Relaxed structures from a DFT study of these cases:
- C on O's site with added H near the interface of amorphous HfO2 on amorphous In3GaZn2O8
- C on O's site near the interface of amorphous HfO2 on amorphous In3GaZn2O8

They can include metastable forms and reference structures, such as a clean host or a free molecule. Learned potentials proposed many of the starting structures, and made any amorphous part.

A periodic cell (CGa10Hf40In30O159Zn20, charge +6), relaxed in HSE06:
260
Lattice="11 0 0 0 11 0 0 0 26.6804" pbc="T T T"
O 7.942 0.955 0.002
O 5.175 3.263 0.055
In 1.759 9.243 0.241
O 4.356 5.802 0.36
O 4.814 10.977 0.59
Ga 0.827 4.114 0.717
O 3.445 8.253 0.804
In 9.62 1.867 0.924
O 10.526 5.493 0.927
Zn 4.971 1.74 1.237
O 0.286 7.903 1.256
O 7.082 5.398 1.386
Zn 6.942 7.413 1.534
O 7.408 9.664 1.473
In 1.814 1.109 1.705
In 9.566 9.357 1.82
O 0.533 2.689 1.93
Zn 5.731 4.112 1.869
In 4.963 9.409 1.907
O 1.939 5.008 2.014
O 1 10.287 1.96
Zn 7.268 0.509 2.128
In 3.627 6.49 2.147
O 8.786 7.399 2.267
O 9.35 0.366 2.407
O 6.438 2.313 2.415
In 8.857 5.191 2.367
Ga 0.683 6.399 2.388
O 3.448 1.902 2.656
O 9.117 3.162 2.81
O 5.35 7.553 2.839
Zn 3.062 3.743 3.298
O 4.643 4.893 3.299
O 2.031 7.241 3.373
O 5.753 10.742 3.389
In 1.326 9.133 3.63
O 10.553 5.728 3.682
O 3.341 9.665 3.687
Zn 7.541 2.503 3.946
Zn 4.106 0.57 3.983
In 10.934 3.531 3.985
O 10.273 9.2 3.997
O 7.939 5.471 4.341
O 0.619 1.465 4.379
In 9.952 0.287 4.468
In 5.929 6.291 4.543
In 9.17 7.34 4.493
O 7.944 0.66 4.796
O 7.232 7.984 4.863
O 1.972 3.807 4.951
In 6.74 9.906 5.041
Ga 3.737 8.521 5.102
O 4.017 6.776 5.476
O 3.496 1.012 5.767
O 7.191 3.029 5.78
O 9.911 3.743 5.781
O 1.916 8.703 5.838
In 1.734 1.927 6.03
Ga 8.166 4.582 5.988
O 4.901 9.56 6.068
In 2.701 5.346 6.25
O 6.328 5.41 6.445
O 9.689 7.718 6.503
O 10.045 0.29 6.62
In 7.914 1.295 6.883
Zn 5.588 3.479 6.927
Ga 4.494 0.11 7.012
C 1.992 9.092 7.071
Zn 9.446 9.512 7.085
O 7.522 10.157 7.061
O 5.755 1.422 7.29
O 1.808 10.286 7.407
O 3.859 4.178 7.506
O 1.078 5.465 7.467
O 8.706 5.135 7.738
In 10.621 3.982 7.754
O 1.006 2.279 7.926
Zn 6.086 6.379 7.991
Ga 9.067 6.918 7.996
O 2.373 8.234 7.958
O 9.078 2.346 8.248
In 10.596 0.734 8.674
O 7.463 7.62 8.711
O 4.518 10.37 8.724
In 6.635 9.693 8.859
O 6.185 3.639 9.012
Zn 1.345 6.602 8.999
O 9.952 9.741 8.994
Zn 5.62 1.661 9.273
O 10.373 6.922 9.333
O 7.151 0.576 9.615
Zn 2.092 2.139 9.554
In 8.123 3.67 9.632
In 4.279 4.43 9.576
In 2.667 9.747 9.58
O 5.217 6.424 9.729
O 10.196 4.232 9.888
O 1.497 0.321 10.032
O 3.963 2.309 10.014
O 2.631 5.676 10.206
Ga 10.508 8.682 10.348
O 1.37 8.185 10.535
O 10.081 1.125 10.638
Ga 9.806 5.908 10.854
In 6.992 7.13 10.895
O 6.413 9.119 10.863
O 8.011 5.354 11.095
In 3.782 7.185 11.178
O 1.598 2.89 11.282
O 9.108 7.754 11.317
In 8.169 0.761 11.354
O 3.656 9.27 11.401
O 8.326 2.824 11.65
In 10.506 2.981 11.673
Zn 0.606 0.391 11.799
Ga 5.258 10.098 11.876
O 4.065 4.182 12.04
In 3.827 2.089 12.132
In 1.979 4.78 12.082
O 10.831 9.618 12.1
O 5.583 0.905 12.219
O 10.854 5.243 12.218
O 5.455 6.829 12.491
In 1.31 8.302 12.831
Zn 7.991 4.272 12.922
O 2.635 6.642 12.964
O 7.923 10.581 12.983
O 10.796 1.508 13.191
In 9.139 8.806 13.167
Ga 4.972 5.201 13.28
O 2.635 0.967 13.382
O 5.212 9.848 13.732
O 6.323 4.099 13.756
O 1.276 3.946 13.939
O 10.697 7.463 13.855
O 7.755 7.666 14.078
Zn 5.917 8.007 14.089
Hf 6.425 0.422 14.366
O 9.199 4.522 14.399
Hf 10.957 5.548 14.416
Zn 3.331 10.412 14.393
O 2.302 8.737 14.622
Hf 1.238 2.043 14.676
Zn 9.893 0.722 14.866
O 4.319 5.37 14.993
O 5.177 1.907 15.056
O 8.158 0.38 15.41
O 0.612 10.952 15.369
Hf 3.16 7.058 15.465
Zn 8.289 6.725 15.628
O 10.54 2.464 15.677
O 4.937 8.01 15.726
Hf 5.833 3.902 15.773
O 1.487 5.951 15.801
O 2.5 2.371 16.214
O 5.912 10.787 16.23
O 7.483 2.752 16.315
O 9.991 5.919 16.253
O 3.157 10.707 16.314
O 6.962 5.428 16.398
Hf 9.246 3.833 16.465
Hf 1.39 9.737 16.757
Hf 4.358 1.222 16.889
O 7.664 7.944 17.088
O 4.704 3.385 17.331
O 2.522 7.864 17.28
Hf 5.845 8.944 17.285
Hf 7.814 0.902 17.365
O 10.825 8.279 17.39
O 0.144 4.131 17.602
Hf 0.636 6.385 17.659
O 9.518 10.684 17.679
Hf 2.013 3.311 17.909
O 9.26 2.098 18.212
O 8.634 4.643 18.228
O 5.972 1.282 18.344
Hf 7.09 6.019 18.383
Hf 9.076 8.806 18.375
O 5.335 7.396 18.469
O 1.322 10.677 18.504
O 4.528 9.919 18.572
O 7.263 10.044 18.554
O 3.38 1.902 18.688
O 2.195 5.183 18.694
O 0.906 2.14 19.125
Hf 10.508 0.572 19.253
Hf 10.066 3.69 19.45
O 5.997 4.808 19.367
Hf 5.257 2.999 19.466
O 10.705 5.889 19.515
O 8.371 7.184 19.512
Hf 3.662 8.166 19.464
O 1.55 7.735 19.775
O 10.049 9.489 20.024
Hf 2.534 0.683 20.117
Hf 5.932 10.728 20.08
O 6.837 2.417 20.528
Hf 1.565 5.783 20.634
O 9.839 1.95 20.692
O 3.656 6.56 20.685
O 4.534 1.047 20.751
O 8.748 4.508 20.774
O 2.747 9.725 20.787
O 5.106 9.042 20.944
O 0.663 0.2 21.013
O 0.513 3.994 21.025
O 4.334 3.683 21.185
Hf 9.33 6.356 21.154
Hf 0.74 9.078 21.215
O 7.364 10.671 21.421
O 2.329 1.929 21.738
O 0.149 6.977 21.894
Hf 7.493 3.474 21.997
Hf 0.344 2.15 22.051
O 8.058 7.627 22.104
Hf 4.428 5.475 22.244
O 6.443 5.213 22.399
O 2.295 5.593 22.539
Hf 3.938 9.139 22.626
Hf 4.178 2.156 22.676
Hf 8.243 9.531 22.675
O 10.255 9.404 22.841
O 1.998 8.553 22.851
O 8.873 5.404 23.131
O 4.246 0.029 23.152
O 6.224 2.344 23.302
O 8.917 2.609 23.282
O 4.834 7.371 23.315
O 0.604 0.676 23.726
O 4.106 4.05 23.686
O 0.459 3.257 23.792
Hf 7.266 6.613 23.772
Hf 1.417 6.839 23.786
O 7.277 8.658 24.278
O 8.63 10.89 24.312
Hf 9.754 4.176 24.494
O 3.239 1.852 24.581
Hf 7.557 1.693 24.694
Hf 10.544 10.27 24.704
O 10.975 5.906 24.876
O 3.728 9.191 24.908
O 5.797 5.813 25.027
O 6.14 0.207 25.054
O 2.839 6.276 25.078
Hf 1.19 1.929 25.22
Hf 4.123 0.119 25.263
O 0.61 8.487 25.282
O 8.072 3.499 25.499
Hf 3.877 4.345 25.648
O 8.447 6.363 25.551
Hf 4.51 7.384 25.611
Hf 7.336 9.849 26.054
O 10.847 0.624 26.215
O 10.614 3.185 26.199
Zn 7.003 4.893 26.226
O 2.188 3.488 26.327
Hf 10.152 7.113 26.264
O 9.324 9.104 26.289
O 2.323 0.318 26.43
O 6.041 8.304 26.638

A periodic cell (CGa10Hf40In30O159Zn20, charge +5, net moment 1 μB), relaxed in HSE06:
260
Lattice="11 0 0 0 11 0 0 0 26.6804" pbc="T T T"
O 5.182 3.367 0.056
In 1.693 9.271 0.168
O 4.294 5.859 0.349
O 4.959 0.034 0.542
Ga 0.8 4.069 0.737
O 3.395 8.315 0.77
In 9.632 1.824 0.918
O 10.479 5.433 0.914
Zn 4.919 1.824 1.184
O 0.362 7.797 1.175
O 7.01 5.436 1.387
Zn 6.887 7.499 1.539
O 7.393 9.676 1.46
In 9.535 9.42 1.768
O 0.622 10.268 1.758
In 1.854 0.961 1.889
O 0.55 2.611 1.922
Zn 5.719 4.145 1.982
O 1.913 5.009 2.01
In 4.758 9.531 1.955
Zn 7.176 0.51 2.097
In 3.608 6.562 2.135
O 8.781 7.408 2.163
In 8.808 5.218 2.332
O 9.218 0.438 2.432
O 6.388 2.326 2.435
Ga 0.668 6.384 2.378
O 3.474 2.09 2.594
O 9.096 3.197 2.79
O 5.299 7.66 2.814
O 2.977 10.392 2.998
Zn 3.013 3.837 3.264
O 4.603 5.009 3.363
O 2.023 7.269 3.359
In 1.361 9.159 3.389
O 5.673 10.759 3.452
O 10.525 5.733 3.663
Zn 7.571 2.47 3.92
In 10.895 3.516 3.942
O 10.217 9.175 3.867
Zn 4.096 0.759 3.955
O 7.891 5.539 4.317
In 9.928 0.219 4.44
O 0.584 1.436 4.355
In 9.143 7.374 4.431
In 5.825 6.419 4.573
O 7.921 0.636 4.814
O 1.934 3.78 4.939
O 7.198 8.01 4.877
In 6.648 9.907 5.057
O 1.187 9.435 5.56
O 7.211 3.051 5.746
O 3.878 6.77 5.708
O 3.498 1.052 5.78
O 9.911 3.767 5.763
Ga 8.158 4.621 5.93
In 1.69 1.919 6.005
O 4.818 9.568 6.184
In 2.684 5.187 6.311
O 6.282 5.426 6.423
O 9.669 7.729 6.462
C 1.904 9.646 6.512
O 10.05 0.289 6.609
Ga 3.672 8.249 6.69
In 7.943 1.312 6.851
Zn 5.614 3.483 6.907
Ga 4.522 0.203 7.044
Zn 9.425 9.512 7.063
O 7.504 10.16 7.055
O 5.812 1.461 7.288
O 1.88 10.459 7.428
O 3.851 4.033 7.546
O 1.07 5.474 7.499
In 10.606 3.993 7.743
O 8.679 5.154 7.709
O 1.007 2.285 7.92
Ga 9.113 6.925 7.976
Zn 6.223 6.252 8.07
O 9.093 2.345 8.238
O 3.01 7.946 8.357
In 10.601 0.736 8.659
O 7.508 7.615 8.727
O 4.581 10.483 8.771
In 6.685 9.696 8.878
O 6.222 3.63 9.006
Zn 1.487 6.655 8.979
O 9.96 9.739 8.976
Zn 5.658 1.63 9.291
O 10.42 6.918 9.306
Zn 2.123 2.096 9.536
O 7.212 0.574 9.638
In 4.309 4.377 9.599
In 2.742 9.68 9.557
In 8.146 3.64 9.652
O 5.317 6.317 9.785
O 10.208 4.215 9.874
O 1.548 0.259 9.995
O 3.994 2.272 10.026
O 2.674 5.618 10.23
Ga 10.528 8.676 10.329
O 1.364 8.167 10.544
O 10.138 1.127 10.627
Ga 9.857 5.898 10.821
In 7.041 7.114 10.926
O 6.417 9.094 10.861
O 8.064 5.336 11.106
In 3.83 7.157 11.12
O 1.631 2.851 11.274
O 9.142 7.744 11.307
In 8.243 0.736 11.37
O 3.669 9.233 11.425
O 8.361 2.8 11.66
In 10.543 2.978 11.677
Zn 0.667 0.378 11.78
Ga 5.268 10.072 11.88
In 3.834 2.055 12.136
O 4.094 4.138 12.059
In 2.017 4.753 12.085
O 10.848 9.623 12.089
O 5.591 0.879 12.229
O 10.889 5.223 12.198
O 5.479 6.82 12.495
In 1.35 8.287 12.787
Zn 8.017 4.267 12.913
O 2.674 6.621 12.958
O 7.948 10.558 12.986
O 10.807 1.483 13.178
In 9.181 8.791 13.162
Ga 4.993 5.191 13.272
O 2.63 0.926 13.367
O 5.235 9.829 13.738
O 6.354 4.102 13.757
O 10.737 7.446 13.828
O 1.283 3.914 13.926
O 7.782 7.651 14.058
Zn 5.94 7.988 14.091
Hf 6.43 0.417 14.356
O 9.229 4.501 14.387
Hf 10.98 5.535 14.398
Zn 3.347 10.385 14.385
O 2.311 8.725 14.593
Hf 1.24 2.01 14.671
Zn 9.895 0.702 14.851
O 5.181 1.904 15.044
O 4.329 5.353 14.983
O 8.158 0.387 15.402
Hf 3.163 7.043 15.429
O 0.611 10.933 15.359
Zn 8.303 6.719 15.62
O 10.547 2.439 15.671
O 4.939 7.995 15.717
Hf 5.839 3.901 15.767
O 1.503 5.924 15.787
O 2.506 2.359 16.2
O 10.007 5.918 16.23
O 5.912 10.787 16.223
O 7.49 2.755 16.309
O 3.161 10.701 16.3
O 6.959 5.437 16.383
Hf 9.263 3.824 16.451
Hf 1.397 9.726 16.752
Hf 4.359 1.22 16.881
O 7.665 7.946 17.067
O 2.507 7.854 17.243
O 4.7 3.38 17.318
Hf 5.843 8.941 17.273
Hf 7.812 0.906 17.358
O 10.822 8.279 17.373
O 0.15 4.127 17.583
Hf 0.647 6.388 17.644
O 9.513 10.691 17.664
Hf 2.02 3.311 17.892
O 9.26 2.103 18.201
O 8.643 4.65 18.2
O 5.971 1.284 18.338
Hf 7.098 6.019 18.369
Hf 9.074 8.811 18.357
O 5.341 7.4 18.465
O 7.258 10.042 18.539
O 1.32 10.679 18.49
O 4.526 9.918 18.555
O 3.379 1.9 18.676
O 2.199 5.179 18.68
O 0.91 2.144 19.108
Hf 10.508 0.579 19.241
O 5.995 4.81 19.338
Hf 10.069 3.695 19.44
Hf 5.255 3.005 19.468
O 10.709 5.889 19.492
O 8.374 7.191 19.497
Hf 3.674 8.168 19.474
O 1.558 7.736 19.755
O 10.051 9.5 19.993
Hf 2.526 0.697 20.115
Hf 5.918 10.732 20.064
O 6.838 2.434 20.519
Hf 1.563 5.784 20.622
O 4.529 1.055 20.742
O 9.843 1.957 20.679
O 8.729 4.514 20.736
O 3.657 6.553 20.675
O 2.739 9.736 20.772
O 5.089 9.046 20.936
O 0.657 0.206 21
O 0.502 4.001 21.018
Hf 9.322 6.352 21.147
O 4.332 3.696 21.182
Hf 0.732 9.084 21.192
O 7.352 10.664 21.394
O 2.319 1.946 21.728
O 0.141 6.98 21.868
Hf 7.492 3.492 21.998
Hf 0.333 2.155 22.063
O 8.046 7.606 22.095
Hf 4.415 5.491 22.261
O 6.429 5.219 22.404
O 2.277 5.6 22.524
Hf 3.909 9.159 22.625
Hf 4.168 2.169 22.68
Hf 8.219 9.516 22.654
O 1.974 8.562 22.831
O 10.232 9.404 22.782
O 4.217 0.049 23.141
O 8.87 5.379 23.099
O 6.212 2.357 23.277
O 8.914 2.609 23.265
O 4.794 7.393 23.302
O 0.625 0.671 23.706
O 4.08 4.056 23.686
O 0.438 3.248 23.805
Hf 7.272 6.597 23.794
Hf 1.385 6.845 23.775
O 7.28 8.643 24.263
O 8.62 10.887 24.26
Hf 9.728 4.183 24.516
O 3.236 1.854 24.593
Hf 7.554 1.681 24.662
Hf 10.521 10.267 24.653
O 10.959 5.903 24.871
O 3.69 9.216 24.886
O 6.135 0.196 24.97
O 5.764 5.832 25.017
O 2.818 6.295 25.044
Hf 1.181 1.915 25.241
O 0.568 8.483 25.226
Hf 4.123 0.131 25.267
O 8.027 3.5 25.467
O 8.441 6.293 25.529
Hf 3.83 4.392 25.643
Hf 4.49 7.417 25.602
Hf 7.298 9.86 26.049
O 10.824 0.601 26.145
O 10.585 3.149 26.201
O 2.148 3.53 26.287
Zn 6.891 4.823 26.251
Hf 10.125 7.096 26.275
O 9.294 9.086 26.256
O 2.352 0.334 26.497
O 7.935 0.951 26.638
O 6.02 8.322 26.586

A periodic cell (CGa10Hf40In30O159Zn20, charge +4), relaxed in HSE06:
260
Lattice="11 0 0 0 11 0 0 0 26.6804" pbc="T T T"
O 5.188 3.359 0.052
In 1.682 9.264 0.204
O 4.282 5.848 0.349
O 4.989 0.019 0.518
Ga 0.791 4.072 0.739
O 3.398 8.301 0.748
In 9.63 1.817 0.931
O 10.468 5.43 0.907
Zn 4.958 1.806 1.179
O 0.347 7.793 1.164
O 7.002 5.418 1.391
Zn 6.883 7.486 1.548
O 7.398 9.679 1.465
In 9.55 9.404 1.784
O 0.631 10.256 1.797
In 1.863 0.963 1.875
O 0.551 2.599 1.891
In 4.77 9.522 1.943
Zn 5.717 4.132 2.013
O 1.898 5.014 2.026
In 3.598 6.552 2.139
O 8.778 7.4 2.143
Zn 7.188 0.472 2.212
In 8.804 5.216 2.341
O 9.221 0.42 2.436
Ga 0.662 6.404 2.387
O 6.4 2.313 2.452
O 3.489 2.098 2.57
O 9.107 3.197 2.791
O 5.288 7.65 2.809
O 3.016 10.404 2.93
Zn 2.999 3.821 3.294
O 4.588 5.003 3.372
O 2.02 7.296 3.353
In 1.394 9.199 3.471
O 5.678 10.731 3.468
O 10.52 5.745 3.664
Zn 4.107 0.764 3.941
Zn 7.59 2.484 3.939
O 10.215 9.152 3.893
In 10.9 3.533 3.969
O 0.517 1.482 4.32
O 7.877 5.537 4.317
In 9.127 7.369 4.443
In 9.922 0.196 4.455
In 5.785 6.434 4.606
O 7.91 0.626 4.808
O 7.184 8.007 4.86
O 1.928 3.72 4.962
In 6.616 9.894 5.116
O 1.348 10.009 5.411
O 3.855 6.753 5.741
O 3.54 1.091 5.764
O 7.215 3.05 5.759
O 9.893 3.804 5.768
Ga 8.14 4.634 5.946
In 1.64 1.747 5.997
In 2.694 5.133 6.319
O 4.845 9.518 6.271
O 6.283 5.427 6.431
C 1.991 9.652 6.428
O 9.668 7.725 6.47
O 10.029 0.311 6.617
Ga 3.462 8.28 6.643
In 7.951 1.303 6.86
Zn 5.619 3.453 6.927
Ga 4.508 0.18 7.038
Zn 9.449 9.513 7.074
O 7.533 10.148 7.066
O 5.824 1.431 7.274
O 1.914 10.417 7.445
O 1.081 5.471 7.505
O 3.878 4.029 7.573
In 10.617 3.991 7.735
O 8.674 5.149 7.729
O 1.01 2.279 7.904
Zn 6.146 6.311 8.04
Ga 9.091 6.923 7.982
O 9.105 2.348 8.241
O 3.112 7.893 8.448
In 10.627 0.731 8.661
O 7.484 7.621 8.718
O 4.582 10.552 8.81
In 6.64 9.693 8.855
O 6.222 3.582 9.021
Zn 1.52 6.667 8.962
O 9.98 9.741 8.977
Zn 5.638 1.593 9.283
O 10.41 6.918 9.301
Zn 2.122 2.103 9.523
In 2.714 9.691 9.483
O 7.213 0.555 9.628
In 8.148 3.647 9.636
In 4.327 4.364 9.617
O 5.335 6.288 9.793
O 10.217 4.214 9.875
O 1.545 0.272 10.008
O 3.985 2.27 10.031
O 2.678 5.605 10.238
Ga 10.526 8.667 10.325
O 10.134 1.125 10.625
O 1.347 8.15 10.552
Ga 9.863 5.896 10.811
O 6.377 9.085 10.847
In 7.039 7.116 10.911
In 3.82 7.192 11.038
O 8.07 5.339 11.102
O 1.633 2.856 11.276
O 9.132 7.749 11.304
In 8.236 0.736 11.352
O 3.624 9.252 11.412
O 8.362 2.8 11.658
In 10.544 2.976 11.661
Zn 0.658 0.374 11.773
Ga 5.229 10.075 11.857
In 3.814 2.051 12.126
O 4.093 4.13 12.067
In 2.021 4.765 12.084
O 10.842 9.625 12.093
O 5.576 0.876 12.227
O 10.89 5.23 12.198
O 5.461 6.837 12.473
In 1.359 8.291 12.768
Zn 8.018 4.271 12.899
O 2.681 6.628 12.973
O 7.946 10.567 12.98
O 10.809 1.487 13.175
In 9.181 8.794 13.155
Ga 4.983 5.212 13.254
O 2.629 0.936 13.384
O 5.221 9.829 13.724
O 6.356 4.137 13.752
O 10.74 7.454 13.826
O 1.282 3.921 13.928
O 7.775 7.672 14.065
Zn 5.926 7.991 14.066
Hf 6.424 0.412 14.335
O 9.223 4.516 14.384
Hf 10.979 5.543 14.39
Zn 3.344 10.386 14.38
O 2.295 8.739 14.594
Hf 1.237 2.018 14.665
Zn 9.888 0.71 14.834
O 5.191 1.912 15.037
O 4.325 5.356 14.974
O 8.151 0.398 15.393
Hf 3.154 7.043 15.402
O 0.601 10.942 15.364
Zn 8.3 6.722 15.612
O 10.539 2.446 15.666
O 4.931 7.996 15.705
Hf 5.837 3.91 15.752
O 1.5 5.925 15.786
O 2.505 2.366 16.196
O 10.006 5.926 16.228
O 5.907 10.787 16.21
O 7.49 2.768 16.308
O 3.159 10.709 16.298
Hf 9.263 3.834 16.443
O 6.956 5.444 16.381
Hf 1.397 9.729 16.74
Hf 4.361 1.229 16.869
O 7.661 7.948 17.066
O 2.499 7.854 17.233
Hf 7.81 0.914 17.346
O 4.701 3.387 17.31
Hf 5.837 8.941 17.259
O 10.818 8.285 17.371
O 0.149 4.131 17.58
Hf 0.649 6.397 17.639
O 9.507 10.695 17.661
Hf 2.02 3.316 17.887
O 9.259 2.106 18.198
O 8.642 4.655 18.196
O 5.969 1.287 18.328
Hf 7.096 6.023 18.364
Hf 9.069 8.815 18.354
O 5.337 7.402 18.457
O 4.524 9.917 18.548
O 7.253 10.045 18.531
O 1.319 10.681 18.484
O 3.38 1.904 18.67
O 2.199 5.182 18.679
O 0.911 2.147 19.102
Hf 10.508 0.582 19.234
O 5.992 4.815 19.333
Hf 10.068 3.699 19.434
Hf 5.255 3.008 19.462
O 10.708 5.893 19.489
O 8.371 7.195 19.496
Hf 3.671 8.169 19.466
O 1.555 7.739 19.75
O 10.05 9.504 19.989
Hf 2.526 0.7 20.108
Hf 5.917 10.729 20.057
O 6.84 2.441 20.51
Hf 1.56 5.787 20.619
O 4.53 1.056 20.733
O 9.844 1.959 20.673
O 8.728 4.517 20.731
O 3.655 6.556 20.672
O 2.738 9.739 20.766
O 5.088 9.046 20.927
O 0.656 0.208 20.995
O 0.5 4.003 21.014
Hf 9.319 6.355 21.147
O 4.331 3.697 21.176
Hf 0.731 9.087 21.19
O 7.348 10.659 21.392
O 2.317 1.948 21.723
O 0.139 6.983 21.864
Hf 7.491 3.495 21.995
Hf 0.33 2.156 22.063
O 8.045 7.609 22.096
Hf 4.412 5.494 22.259
O 6.426 5.218 22.401
O 2.273 5.604 22.52
Hf 3.914 9.155 22.623
Hf 4.167 2.171 22.676
Hf 8.22 9.518 22.658
O 1.978 8.562 22.826
O 10.236 9.402 22.782
O 4.208 0.053 23.131
O 8.865 5.382 23.092
O 6.212 2.357 23.263
O 8.92 2.611 23.253
O 4.809 7.388 23.289
O 0.62 0.675 23.706
O 4.079 4.057 23.681
O 0.441 3.251 23.801
Hf 7.263 6.601 23.796
Hf 1.385 6.85 23.779
O 7.281 8.648 24.266
O 8.631 10.891 24.25
Hf 9.726 4.185 24.513
O 3.238 1.857 24.594
Hf 7.56 1.678 24.654
Hf 10.524 10.263 24.661
O 6.139 0.198 24.949
O 10.954 5.907 24.866
O 3.717 9.211 24.866
O 5.759 5.83 25.021
O 2.822 6.297 25.033
Hf 1.177 1.917 25.244
O 0.574 8.484 25.231
Hf 4.126 0.127 25.26
O 8.015 3.507 25.442
O 8.432 6.292 25.523
Hf 3.833 4.384 25.644
Hf 4.489 7.415 25.611
Hf 7.295 9.877 26.067
O 10.835 0.592 26.153
O 10.574 3.144 26.189
O 2.139 3.543 26.279
Zn 6.878 4.808 26.258
Hf 10.113 7.095 26.275
O 9.291 9.091 26.255
O 2.358 0.32 26.489
O 7.948 0.956 26.615
O 6.025 8.317 26.593
